DFT results

We ran hybrid DFT (HSE06) on ZnVO3(010) (Cmcm) (t_film = 20.3 Å) and found that its total magnetic moment per atom is 0.20 μB per atom.
When a neutral Pd-on-Te antisite defect in CrPd5Te (P4/mmm) (supercell of 28 atoms) is calculated with DFT (r2SCAN) (remark: not the ground state), the average outward breathing displacement of the defect's nearest neighbours is 0.012 Å and the largest displacement of a host atom is 0.025 Å.
When a (100)-oriented slab of MgCdZn4O6 (~13 Å slab cut parallel to {001} of the tetragonal parent structure, with Ni occupying the outermost Zn sites) is calculated with DFT-PBEsol, the mean density of states in a window of roughly ±0.2 eV centred on E_F is 0.214 states/eV per atom, the electron spin polarization in an energy window around E_F is -57.05 % and the maximum spin magnetic moment on a single atom is 1.445 μB.
We ran hybrid DFT (HSE06) on TaV2Ni6Zn3 (Cmmm) and found that its formation energy per atom is -0.20 eV/atom.
When a substitutional Ge impurity at the Al site in Ga2AlAsSe3 (Cm) (1 of 6 replaced) is calculated with DFT (r2SCAN) (remark: doubtful), the substitution energy is 2.49 eV.
When the (11-20) surface of TiTa2Ru4Al (R-3m) (10.9 Å film) is calculated with rMS-RPBEl, the work function Φ is 4.51 eV.
We ran HSEsol on LaFe(11-20) (R-3m) (t_film = 7.9 Å) and found that its mean density of states in a window of roughly ±0.2 eV centred on E_F is 0.731 states/eV per atom and its electron spin polarization in an energy window around E_F is -32.91 %.
When Hf2TiSe2Te4 (C2/m) is calculated with r2SCAN+D3(BJ), the unit-cell edge length a is 19.92 Å, the b-axis lattice constant is 3.819 Å, the c-axis length is 6.661 Å, the ρ is 7.034 g/cc, the mean nearest-neighbour distance is 2.708 Å and the interaxial angle β in the conventional cell is 90.03 °.
When NbMnRuIr (F-43m) is calculated with hybrid DFT (HSE06), the computed E_gap is 0.00 eV.
When a substitutional Ga impurity at the Be site in ordered Na0.5Li0.5BeP (P-3m1) (1 of 8 replaced) is calculated with DFT-PBEsol, the substitution energy is 1.08 eV.
We ran hybrid DFT (HSE06) on a (110) film of PbZrF6 (about 9 Å thick, with Br for the outermost F) and found that its computed minimum direct energy gap is 4.800 eV.
When the (100) surface of PrCu9Cd2 (P4/mbm) (4.2 Å film) is calculated with PET-OMat-S (machine-learned potential), the E_surf is 1.29 J m-2.